[PBE+D3(BJ)] SrPbPI (space group Pmm2): theoretical density = 4.349 g/cm³, mean nearest-neighbor separation = 2.880 Å, unit-cell parameter a = 4.249 Å, lattice constant b = 4.826 Å, lattice parameter c = 8.430 Å, avg. NN distance at the P site (4 neighbors) = 2.814 Å
[DFT (PBEsol)] Na₃As (sodium arsenide) (space group P6₃/mmc): stiffness matrix element C44 = 10.30 GPa, Poisson's ratio (Voigt–Reuss–Hill average) = 0.253, speed of sound (longitudinal, polycrystalline) = 4.172 km/s, S-wave velocity of the polycrystalline material = 2.400 km/s, Debye temperature (elastic) = 272.2 K